bare RuAl(110), surface Al atom (bonded to 6 Ru and 4 Al, and to Ta of the adsorbate; level with the adsorbate-free surface's top heavy atom) beside intact adsorbed TaF5, coverage 1.00 per nm² / r2SCAN+rVV10 / shortest Al–Ru bond length 2.55 Å / length of the longest aluminum–ruthenium bond 2.58 Å / d_min(Al–Al) 2.90 Å / maximum bond distance r_max(Al–Al) 2.99 Å / Al(surface)-Ta(adsorbate) bond distance 3.16 Å